First-principles data

Q: What does transition-state theory on rev-vdW-DF2//r2SCAN+rVV10 give for bis(ethylbenzene)molybdenum adsorbed on a full inhibitor layer of acetic acid (bound by AcOH + NH2* → C2H3O2* + NH3; 4.3 per nm²) on a-Si₃N₄ surface bearing 4.3 NH₂ groups and 4.3 NH groups per nm² (1.16 nm² cell) (remark: not checked against measurements; crowded by its periodic images; one patch of a glass that a learned potential made; the slab has a lower form; with estimated vibrations)?
A: The Arrhenius activation energy Ea,des for desorption of the intact molecule, T = 250 °C is 0.71 eV, the log10[k_des,mol (s⁻¹)] at 150 °C is 9.9, the log10[k_des,mol (s⁻¹)] at 250 °C is 11.6 and the log10[k_des,mol (s⁻¹)] at 350 °C is 12.7.